## product complex (PC) for Hf(CH3O)3F + HF → Hf(CH3O)2F2 + CH3OH (protolysis, gas phase), singlet
PW6B95-D3(BJ)//ωB97X-D3(BJ) results
remark: not checked against measurements
enthalpy at 298 K with respect to the infinitely separated reactants: -103.8 kJ mol⁻¹

## V_O–S complex near the a-SiO2/a-InGaZnO4 interface, 0.3 Å into the amorphous SiO2 from interface 1
DFT-HSE06 results
remark: one site in one model; the passivant doesn't stay bonded at the defect; its depth differs with its charge; this method missed its lab check
A_iso(33S) of the atom with the highest spin population, q = +5: 41.0 MHz